Calculated properties

Task: estimate the r2SCAN+rVV10 result for a surface Si atom (bonded to 3 Co and 2 Si, and to I and Hf of the adsorbate; level with the adsorbate-free surface's top heavy atom; one of 2 alike) beside intact adsorbed HfI4 on bare CoSi2(111), ending in a Si-Co-Si trilayer (coverage 0.91 per nm²) (remark: at best metastable, as a reacted form is lower).
Answer: smallest bonded Si–Co distance 2.18 Å, max. Si-Co bond distance 2.30 Å, length of the shortest silicon–silicon bond 2.56 Å, largest bond length d(Si–Si) 2.58 Å, interatomic distance of the Si-I bond (substrate to adsorbate) 2.79 Å and interatomic distance of the Si-Hf bond (substrate to adsorbate) 2.97 Å